With HSE06 on r²SCAN geometries, we obtain for an O atom (bonded to 1 In and 2 Ga; 2.76 Å from the defect) at an O vacancy holding one H (charge +1; as H on metal; the missing O was bonded to 2 Ga and 1 Zn; nearest metals Ga at 1.7 Å, Zn at 2.2 Å, Ga at 2.2 Å, Zn at 2.8 Å and Ga at 3.2 Å) in a-In–Ga–Zn–O with cation ratio In:Ga:Zn = 2:3:1 (remark: such values missed their lab check; a learned potential made the glass; includes a lasting rearrangement of the glass) a quadrupole coupling C_Q of ¹⁷O of 5.03 MHz.

With PBE0-D3(BJ)//ωB97X-D3(BJ), we obtain for the WOCl4·CH3CH(CH3)OH reactant complex preceding gas-phase protolysis to WO(CH3CH(CH3)O)Cl3 + HCl (calculated as a singlet) (remark: not checked against measurements) an enthalpy at 298 K relative to the separated reactants of -75.0 kJ/mol.

Calculations on dissolved Li in platinum dialuminide [No. 225] (chemical-potential range limited by precipitation of the pure elements or by vacancies forming spontaneously, without other compounds as competing phases) with PBEsol on r²SCAN geometries (remark: the same calculation in r2SCAN missed its lab check) yield an equilibrium activation energy of diffusion by Al vacancies, from its most stable site (Pt-rich) of 2.12 eV and an equilibrium activation energy of diffusion by Al vacancies, from its most stable site (Al-rich) of 3.51 eV.

Calculations on an S atom (bonded to 3 Co of the surface) of reacted COS (split into CO (on Co) and S (on Co)) on pristine cobalt (0001) substrate (surface coverage 1.19 nm⁻²) with PBEsol ΔSCF on r²SCAN+rVV10 geometries (remark: its lab check passed, but had no case like this; other products may be lower) yield a core-level S 2p3/2 binding energy (from the Fermi level, calibrated to one measured line) of 161.14 eV.

Calculations on an O atom (bonded to 4 Ga; 3.60 Å from the defect) at two interstitial H from a split H2 (charge 0; as one H on metal and a hydroxyl; the metals nearest to either H are Ga at 1.6 Å, Ga at 2.4 Å, Ga at 2.5 Å, Zn at 2.8 Å and Ga at 3.0 Å) in gallium zinc oxide (amorphous, 5 Ga per 1 Zn) with r2SCAN meta-GGA (remark: such values missed their lab check; a learned potential made the glass) yield a quadrupole coupling C_Q of ¹⁷O of 3.40 MHz and a field-gradient asymmetry η of 0.58.

With r²SCAN on HSE06 geometries, we obtain for the complex formed by hydrogen at an interstitial site and lanthanum-site strontium in hexagonal lanthanum oxide (charge -1, spin 1/2, about Cs symmetry, nucleus: La with 7 O at 2.32 to 2.77 Å, 4.78 Å from the atom with the most spin, mean of 2 alike) (remark: this charge is never the stable one; the isotropic part lacks core polarization) an isotropic ¹³⁹La hyperfine coupling a of 29.7 MHz and an axial ¹³⁹La hyperfine coupling b (A∥ = a + 2b) of 4.32 MHz.

With HSE06-D3(BJ)//r²SCAN+rVV10, we obtain for the reaction Zr* + 4 F* + 4 H2O(g) → Zr vacancy + Zr(OH)4(g) + 4 HF(g) at a top Zr atom (originally bonded to 6 F) on β-ZrF4(100) surface (1.54 nm² surface cell) (remark: r2SCAN+rVV10 missed its lab check on which materials etch) an overall reaction energy per atom removed of 5.33 eV.

With r²SCAN on r²SCAN+rVV10 geometries, we obtain for a Si atom (in a molecule with no bond to the surface; bonded to 3 H and N) of intact adsorbed SiH3(NiPr2) on pristine rhodium (111) substrate (surface coverage 1.01 nm⁻²) (remark: at best metastable, as a reacted form is lower; the hole is probably overscreened in this small cell; a charge-transfer final state, so the main line may lie higher) a Bader charge of Si (with the core hole, counting its charge) of 2.04 e and an adsorbate's gain of Bader electrons with the core hole (which overstates the charge transfer) of 0.47.

With HSE06 hybrid DFT, we obtain for Pd on Y's site in YAl3N4 [Cm] (an ordered alloy) (remark: less sure for a partly filled d or f shell; the host's gap may be too narrow) a transition level above valence band (+3/+1) of 0.48 eV, a transition level below conduction band (+3/+1) of 3.25 eV, a transition level above valence band (+1/0) of 1.18 eV, a transition level below conduction band (+1/0) of 2.55 eV, a transition level above valence band (0/-1) of 1.81 eV and a transition level below conduction band (0/-1) of 1.92 eV.

Calculations on an O atom (bonded to 1 In and 2 Ga; 3.42 Å from the defect) at an O vacancy (charge +2; the missing O was bonded to 1 In, 1 Ga and 2 Zn; nearest metals Ga at 2.2 Å, Zn at 2.2 Å, Zn at 2.3 Å, In at 2.5 Å and Zn at 2.9 Å) in amorphous In-Ga-Zn oxide (In:Ga:Zn = 1:3:6) with LAK on r²SCAN geometries (remark: such values missed their lab check; a learned potential made the glass) yield a quadrupole coupling C_Q of ¹⁷O of 4.07 MHz.

Calculations on gaseous InCl2(OEt) (name: dichloro(ethoxo)indium) with binary-encounter-Bethe (BEB) theory on G0W0 levels//ωB97X-D3(BJ) (remark: not checked against measurements) yield an electron-impact ionization rate coefficient (Maxwellian electrons, kT = 2 eV) of 3e-16 m³/s, an electron-impact ionization rate coefficient (Maxwellian electrons, kT = 3 eV) of 2.9e-15 m³/s, an electron-impact ionization rate coefficient (Maxwellian electrons, kT = 5 eV) of 2.1e-14 m³/s and an electron-impact ionization rate coefficient (Maxwellian electrons, kT = 10 eV) of 1.2e-13 m³/s.

With r²SCAN molecular dynamics, we obtain for one impact of a neutral 25 eV Ar atom on bare monoclinic HfO2(-111) (incident at 55° from the normal, on a line that passes 1.80 Å from Hf 1.2 Å below the top and 1.58 Å from O 0.4 Å below the top, slab at 0 K, depths below the host's highest atom, negative above it) (remark: one trajectory, not a mean) a kinetic energy of the slab (at 1.2 fs) of 0.00 eV, a kinetic energy of the slab (at 7.1 fs) of 0.00 eV, a kinetic energy of the slab (at 13 fs) of 0.00 eV, a kinetic energy of the slab (at 18.9 fs) of 0.00 eV, a kinetic energy of the slab (at 24.8 fs) of 0.01 eV and a kinetic energy of the slab (at 30.8 fs) of 0.05 eV.

Calculations on the gas-phase formation of PtH2(CO)2 and CH4 from PtH(CH3)(CO)2 and H2 by protonolysis with ωB97X-D3(BJ) yield a Pt-H distance (new bond in the first product) of 1.60 Å, a Pt-H Mayer bond order (new bond in the first product) of 0.85, a Hirshfeld charge on the Pt in the first product of 0.11 e, a H-C distance (new bond in the second product) of 1.10 Å and a H-C Mayer bond order (new bond in the second product) of 1.00.

Calculations on an ordered monolayer of the thiol C6H6S (R-SH → RS* + ½ H2, R = phenyl) on pristine (110) facet of Nb (3.72 molecules/nm², 2 per cell) with r²SCAN+rVV10 on rev-vdW-DF2 geometries (remark: not checked against measurements; a ring has leant over, and binds through its carbons) yield a reaction energy per molecule (from the uncoated surface and the gas, negative if favourable) of -3.69 eV.

Calculations on the complex formed by oxygen-site nitrogen and oxygen-site nitrogen in anatase (titanium dioxide) (charge +1, spin 1/2, about Cs symmetry, nucleus: Ti with 5 O at 1.93 to 2.01 Å and 1 N at 2.05 Å, 2.05 Å from the atom with the most spin) with DD-PBE0 on HSE06 geometries (remark: not checked against measurements; this charge is never the stable one) yield a quadrupole coupling eQVzz/h of ⁴⁷Ti of 15.0 MHz.

Calculations on cyclo-CH(SiCl)CHCHCHCH adsorbed on the Si/Ti-terminated Ti5Si3(0001) surface with RPBE//rev-vdW-DF2 (remark: the same calculation in rev-vdW-DF2 missed its lab check; the program warned about an electronic state; some starts fell apart, so it may be short-lived) yield a formation energy (against HCl(g), SiH4(g), CH4(g) and H2(g)) of 5.45 eV.

Calculations on Cl-covered Au(111) at a coverage of 20.6 Cl atoms/nm², starting from the clean surface (0.87 nm² surface cell) with r²SCAN+rVV10 (remark: a lower structure may exist; a rebuilt layer, which a real surface needn't reach; this method missed its lab check on level shifts) yield a work function of 6.87 eV and a change in work function from the unmodified surface of 1.60 eV.

Calculations on the reaction Al(N(CH3)2)3* → Al(N(CH3)2)2* + N(CH3)2* on Al/Ni-terminated NiAl(110) precovered with 2.4 dmap per nm² (1.64 nm² cell, dmap: 1-dimethylamino-2-propoxide) with rev-vdW-DF2 (remark: this method missed its lab check on clean surfaces' barriers; the layer has a lower arrangement that the search missed; the surface itself rearranges; the layer rearranges into a higher form than its reference, and a lower one may exist) yield an energy of the transition state less that on the clean surface, both relative to the gas of 1.86 eV.

With transition-state theory on r²SCAN+rVV10, we obtain for a single Ga adatom on monolayer WS2 (remark: this method missed its lab check on barriers) a rate per path of hopping in the easiest direction (25 °C) of 1.7e+10 s⁻¹ and a rate per path of hopping in the easiest direction (100 °C) of 4.3e+10 s⁻¹.

With rev-vdW-DF2, we obtain for the dissociation of adsorbed IrO2 into adsorbed IrO and O on Ir(100) a Ir-O distance in the transition state (breaking bond) of 2.30 Å, a magnitude of the transition state's imaginary frequency (rigid slab) of 218 cm-1, a net Bader charge on the adsorbate in the transition state of -0.66 e and a zero-point correction to the forward barrier of -0.02 eV.

Calculations on a Si dangling bond (backed by three Si, a centre of the Pb family) near the interface of SiO2/Si(001) interface (model 3) (0.9 Å into the Si from interface 1, total charge 0, reaction: Si-H + H′2 → Si-H′ + HH′) with r²SCAN + harmonic transition-state theory (remark: one path at one site in one model; only H's modes are counted; no tunnelling; the same calculation in HSE06 missed its lab check) yield a kinetic isotope effect on the forward rate, hydrogen over deuterium (at 125 °C) of 2.6, a kinetic isotope effect on the forward rate, hydrogen over deuterium (at 400 °C) of 2.2, a kinetic isotope effect on the reverse rate, hydrogen over deuterium (at 125 °C) of 2.7 and a kinetic isotope effect on the reverse rate, hydrogen over deuterium (at 400 °C) of 2.3.

With CCSD(T)//ωB97X-D3(BJ), we obtain for free-electron attachment to vapor-phase ZrF4(AsH3) releasing one fluorine atom and leaving ZrF3(AsH3)⁻ as a loosely bound adduct of its fragments (remark: not checked against measurements) a thermochemical threshold energy at 0 K of 5.79 eV.

Calculations on the band of the O-H stretch of hydrogen-bonded OH bonded to two Zn (one mode per cell) at the reacting site before the step O-SiH2(NEt2)* + H2O → O-SiH2(OH)* + HNEt2 (earlier: SiH2(NEt2)2 binds at O-H and loses NEt2 as HNEt2) on amorphous InGaZnO4 slab bearing 6.9 OH per square nanometer of surface (cell area 1.2 nm²) with GGA-PBEsol (remark: one small patch, and a learned potential made the glass) yield a mean length of the stretching bonds of 0.989 Å.

With HSE06 on r²SCAN geometries, we obtain for an In atom (bonded to 6 O; 3.93 Å from the defect) at an O vacancy with one H 2.1 Å away (charge -1; as H on metal; the missing O was bonded to 1 Ga and 3 Zn; the metals nearest to the vacant site are Ga at 1.5 Å, Zn at 1.7 Å, Zn at 1.8 Å, Zn at 2.0 Å and Zn at 3.3 Å) in a-In–Ga–Zn–O with cation ratio In:Ga:Zn = 1:1:2 (remark: such values missed their lab check, which had only other elements; a learned potential made the glass; it may ionize in a larger cell; metals trap two of the electrons, and in HSE06 such forms are almost never as stable as charge +1) a quadrupole coupling C_Q of ¹¹⁵In of -242 MHz.

With HSE06 on r²SCAN geometries, we obtain for an O atom (bonded to 3 In and 1 Zn; to 2 In and 1 Zn without the defect; 3.54 Å from the defect) at interstitial H (charge +1; as a hydroxyl; nearest metals Zn at 2.3 Å, Zn at 2.4 Å, In at 2.7 Å, Zn at 2.9 Å and In at 2.9 Å) in indium zinc oxide (amorphous, 2 In per 1 Zn) (remark: such values missed their lab check; a learned potential made the glass) a quadrupole coupling C_Q of ¹⁷O of -1.32 MHz.

With ωB97X-D3(BJ), we obtain for the transition state of the gas-phase protolysis SiCl(CH3)3 + CH3C(O)OH → Si(CH3)3(OC(CH3)(O)) + HCl (on the singlet potential energy surface) a magnitude of the imaginary frequency of 148 cm-1 and a total Hirshfeld charge on the first reactant's atoms of -0.18 e.

Calculations on the reaction SiH2I2* → SiHI2* + H* on Si-terminated NiSi2(111) precovered with 5.2 CH2CHCH2 per nm² (surface cell area 1.15 nm²) with harmonic transition-state theory on r²SCAN+rVV10//rev-vdW-DF2 (remark: the same calculation in rev-vdW-DF2 missed its lab check on clean surfaces' barriers; the surface itself rearranges; the layer rearranges into a higher form than its reference, and a lower one may exist; the layer has a lower arrangement that the search missed; the search may have missed a lower arrangement of the layer; the barrier may be too low, as DFT didn't follow the whole path) yield a log10 of the backward rate constant in s⁻¹ (300 °C, per site at unit coverages) of 2.8.

With LAK on r²SCAN geometries, we obtain for a Ga atom (with a share of the trapped electrons; neighbours O at 1.88, 1.90 and 1.96 Å; nearest metal In at 2.71 Å; 1.75 Å from the defect) at an O vacancy with one H 2.7 Å away (charge -1; as H on metal; the missing O was bonded to 2 In and 1 Ga; the metals nearest to the vacant site are In at 1.5 Å, Ga at 1.7 Å, In at 2.9 Å, Zn at 3.2 Å and In at 3.3 Å) in a-In–Ga–Zn–O with cation ratio In:Ga:Zn = 3:1:1 (remark: such values missed their lab check; a learned potential made the glass; metals trap two of the electrons, and in HSE06 such forms are almost never as stable as charge +1; includes a lasting rearrangement of the glass) a quadrupole coupling C_Q of ⁷¹Ga of -11.1 MHz and a field-gradient asymmetry η of 0.23.

Calculations on the complex formed by gallium-site magnesium and gallium-site boron in wurtzite gallium nitride [No. 186] (charge 0, C1 symmetry, local vibrational mode: the 3rd highest of 9, mostly of atoms other than the defect's B) with r2SCAN meta-GGA yield a share of the mode's kinetic energy (on an N 1.55 Å from the defect's B) of 0.35, a share of the mode's kinetic energy (on an N 1.53 Å from the defect's B) of 0.27, a share of the mode's kinetic energy (on an N 1.49 Å from the defect's B) of 0.22 and a share of the mode's kinetic energy (on the defect's B) of 0.08.

Calculations on gaseous Zn(MeCp) (name: (methylcyclopentadienyl)zinc) with binary-encounter-Bethe (BEB) theory on G0W0 levels//ωB97X-D3(BJ) (remark: this method missed its lab check) yield a peak total electron-impact ionization cross section of 18.0 Å².

Calculations on a free-standing 2.32 nm thick (0001) film of titanium [No. 194] (10-atomic-layer-thick film) with r2SCAN meta-GGA (remark: magnetic here, unlike the bulk, perhaps spuriously; functionals differ widely on its moments) yield a density of states at the Fermi level of 0.818 states/(eV atom).

Calculations on H3O⁺-mediated hydrolytic cleavage of the Si-O linkage in SiH(CH3)2-OSiH3, a cluster model for a silylated oxide or low-k dielectric film, in water (associative pathway, 3 additional explicit waters, etchant concentration 1 mol/L) with ωB97M-V/SMD//B3LYP-D4 (remark: this method missed its lab check; probably too high, as the hydronium must stay beside the bond) yield a gas-phase electronic part of the Gibbs energy barrier at 25 °C of -24.2 kJ/mol, a continuum solvation part of the Gibbs energy barrier at 25 °C of 39.0 kJ/mol, a zero-point part of the Gibbs energy barrier at 25 °C of 13.8 kJ/mol, a thermal enthalpy part of the Gibbs energy barrier at 25 °C of -1.5 kJ/mol and an entropic (-TΔS) part of the Gibbs energy barrier at 25 °C of 57.0 kJ/mol.